| Crystal | Space group | Method | Density of states within about 0.2 eV of the Fermi level [states/eV per atom] |
|---|---|---|---|
| HfNbS$_{2}$Te$_{2}$ | P3m1 | HSE03 | 0.517 |